| Compound | Symmetry | System | Theory | Result |
|---|---|---|---|---|
| Au₂InBi | P4/mmm, #123 | -1.5% strain applied along the [100] axis | vdW-DF-C09 | N(E) within ~0.2 eV of E_F 0.437 states/eV per atom; average Fermi velocity 9.851 10⁵ m/s |
| Mg3Y3CuSi2 | P-62m | - | DFT-LDA | N(E) within ~0.2 eV of E_F 0.295 states/eV per atom |
| VRu3 | Pm-3m | - | r²SCAN+SOC | N(E) within ~0.2 eV of E_F 1.119 states/eV per atom |
| HfNbCSi | R3m, #160 | - | SCAN | N(E) within ~0.2 eV of E_F 0.698 states/eV per atom; average Fermi velocity 3.466 10⁵ m/s |
| η-Cu₂In | P6₃/mmc, #194 | - | rVV10 | N(E) within ~0.2 eV of E_F 0.174 states/eV per atom |
| HgPbMn₂Te₄ | C2/m, #12 | - | r²SCAN | N(E) within ~0.2 eV of E_F 0.396 states/eV per atom; spin polarisation of the electronic states near the Fermi level 46.69 %; largest local spin magnetic moment μ_spin 4.279 μ_B |
| Y₃C | R3̄m, #166 | - | vdW-DF | N(E) within ~0.2 eV of E_F 1.121 states/eV per atom; average Fermi velocity 1.838 10⁵ m/s |
| S (sulphur) | I4/mmm, #139 | under 1 GPa | optPBE-vdW | N(E) within ~0.2 eV of E_F 0.348 states/eV per atom; average Fermi velocity 8.313 10⁵ m/s |
| Au₂AgIn₂Sn | R3m, #160 | -3.6% biaxial strain parallel to (0001), zero out-of-plane strain | r²SCAN | N(E) within ~0.2 eV of E_F 0.300 states/eV per atom; average in-plane stress (tensile positive) -7.341 GPa |
| CrFe₅Al₂ | I4/mmm, #139 | - | GGA-PBEsol | N(E) within ~0.2 eV of E_F 0.894 states/eV per atom; spin polarisation of the electronic states near the Fermi level 40.03 %; G_VRH 116.2 GPa; aggregate Young's modulus Y (VRH) 296.8 GPa; elastic stiffness c11 399.2 GPa; elastic stiffness c12 81.33 GPa |
| Ti₂Ta₃V₃ | Immm, #71 | under 20 GPa | GGA-PBEsol | N(E) within ~0.2 eV of E_F 1.491 states/eV per atom |
| Ta5Mn4Ni | P4/mmm | - | r²SCAN+SOC | N(E) within ~0.2 eV of E_F 0.591 states/eV per atom |